First-principles data

## lanthanum solute at the Σ3[1-10](112) symmetrical tilt grain boundary in body-centered cubic molybdenum, solute concentration at the boundary of 1 atom/0.73 nm²
r2SCAN results
remark: not checked against measurements
ΔE_seg,FS from substitutional bulk Mo, minimum-energy site on either fracture surface, negative if bound: -4.91 eV

## Mo(110)/bcc-Ta(110) (coincidence interface, interfacial solute: Hf), one solute atom per 0.63 nm², with Ta strained 1.1% and 1.1% to fit a 9:8 surface-cell match at 19.5° rotation
r2SCAN results
remark: not checked against measurements; an idealized interface, with no sites tried inside the Ta; an atom of the conductor has entered the other material
free-surface segregation energy in molybdenum, solute on the Mo fracture surface, referenced to a bulk substitutional site (negative if bound): -0.73 eV